Computed values

r²SCAN gives Fr2K4Zn2O5 in C2/m a field gradient Vzz (Fr) of -25.8 ×10²¹ V/m², a field gradient's asymmetry (Fr) of 0.41, a field gradient Vzz (Zn) of 20.3 ×10²¹ V/m², a field gradient's asymmetry (Zn) of 0.28, a quadrupole coupling size (Zn) of 60.0 MHz and a highest NQR line (Zn) of 17.7 MHz.
r²SCAN predicts that Al2CrS4 in I-4 has a field gradient Vzz (Cr) of -4.62 ×10²¹ V/m², a field gradient's asymmetry (Cr) of 0.00, a quadrupole coupling size (Cr) of 16.7 MHz, a highest NQR line (Cr) of 8.37 MHz, a field gradient Vzz (S) of -6.51 ×10²¹ V/m² and a field gradient's asymmetry (S) of 0.42.
r²SCAN predicts that La2PdAg3Sn4 in P-4m2 has a field gradient Vzz (La) of 3.56 ×10²¹ V/m², a field gradient's asymmetry (La) of 0.30, a quadrupole coupling size (La) of 17.7 MHz, a highest NQR line (La) of 3.76 MHz, a field gradient Vzz (Pd) of -1.39 ×10²¹ V/m² and a field gradient's asymmetry (Pd) of 0.00.
r²SCAN gives YGeF7 in P21 a field gradient Vzz (Y) of -5.53 ×10²¹ V/m², a field gradient's asymmetry (Y) of 0.84, a field gradient Vzz (Ge) of 1.37 ×10²¹ V/m², a field gradient's asymmetry (Ge) of 0.86, a quadrupole coupling size (Ge) of 6.49 MHz and a highest NQR line (Ge) of 1.01 MHz.